First-principles data

Q: What does r2SCAN give for Ir₂NbTiLa [#119]?
A: The formation energy is -0.8 eV per atom.

Task: estimate the r2SCAN+U result for CuAgF₄ [#14].
Answer: formation energy -1.6 eV per atom

Task: estimate the r2SCAN result for Cu₂NbZrSi₄ [#99].
Answer: formation energy -0.5 eV per atom

Q: What does r2SCAN give for Mn6ZnGe6 [P6/mmm]?
A: The formation energy is 0.0 eV per atom.

Q: What does r2SCAN give for Ba4In3Sn [Pmm2]?
A: The formation energy is -0.6 eV per atom.

Q: What does r2SCAN give for ZrCr6P4 [P-6m2]?
A: The formation energy is -0.6 eV per atom.

Q: What does r2SCAN give for Ru₃Y₅ [#140]?
A: The formation energy is -0.3 eV per atom.

Q: What does r2SCAN+rVV10 give for Rb₆I₂Cl₃ [#12]?
A: The formation energy is -1.8 eV per atom.

Task: estimate the r2SCAN+rVV10 result for C₅H₁₀N₁₀O₂ [#2].
Answer: formation energy 0.1 eV per atom

Q: What does r2SCAN give for HfSc₈ [#139]?
A: The formation energy is 0.1 eV per atom.

Task: estimate the r2SCAN result for YPt7Bi2P2 [I4/mmm].
Answer: formation energy -0.7 eV per atom

Task: estimate the r2SCAN+rVV10 result for MgNaRbBr₄ [#11].
Answer: formation energy -1.8 eV per atom

Q: What does r2SCAN+rVV10 give for C10H10Cl4N6Zn [Cmc21]?
A: The formation energy is -0.3 eV per atom.

Q: What does r2SCAN+U give for NiCoGeO4 [P4122]?
A: The formation energy is -1.6 eV per atom.

Q: What does r2SCAN give for NaY2Se3 [Immm]?
A: The formation energy is -2.0 eV per atom.

Task: estimate the r2SCAN+U result for Na₃SmMn₃O₁₅As₃ [#176].
Answer: formation energy -2.1 eV per atom